crystal & space group & case & method & remark & result \\
\hline
ordered IrSi$_{1.5}$Ge$_{0.5}$ & Pm, no. 6 & - & DFT-PBEsol & - & isotropic aggregate V$_P$ 5.439 km/s; polycrystalline shear wave velocity 2.898 km/s; θ$_D$^el 384.6 K \\
CuSiSO2 & Pmc21 & at 1 GPa & PBEsol+D3 & - & density of states within about 0.2 eV of the Fermi energy 0.456 states/eV per atom \\
Ba$_2$PbSrO$_4$ & P4/mmm, no. 123 & - & DFT (LDA) & - & θ$_D$^el 338.7 K \\
BF$_2$ & P2$_1$/c, no. 14 & at 2 GPa & rVV10 & without LO-TO splitting & highest phonon wavenumber at q = 0 (without LO–TO splitting) 1374 cm^-1 \\
HfSn$_2$S$_5$Se & Cm, no. 8 & - & r²SCAN+D3(BJ) & - & calculated energy band gap 0.82 eV \\
LiCuInAlTe$_4$ & I-4, no. 82 & - & PET-OMAD-S+D3(BJ) (machine-learned potential) & - & average volume per atom 28.1 Å^3/atom \\
BaLu$_2$Se$_3$ & P-3m1, no. 164 & - & DFT-r2SCAN & - & frequency of the lowest Γ-point optical mode (negative values denote imaginary frequencies) 68.36 cm^-1 \\
HgGa$_2$PbBr$_4$ & C2/m, no. 12 & - & DFT-PBEsol & - & bulk elastic modulus 22 GPa \\
ordered Sn$_{0.1}$Si$_{0.9}$ & I-4, no. 82 & lattice parameters set to GeSi$_9$ values & DFT-PBEsol & without LO-TO splitting & highest phonon wavenumber at q = 0 (without LO–TO splitting) 523 cm^-1 \\
TiNiGe & Pnma, no. 62 & - & DFT-PBEsol & - & bulk elastic modulus 174 GPa \\
NbRhCu4 & F-43m & - & DFT-PBEsol & - & density of states within about 0.2 eV of the Fermi energy 0.331 states/eV per atom \\
SrZrO2Te & P4mm & - & PET-OMAD-S (machine-learned potential) & - & bulk elastic modulus 87 GPa \\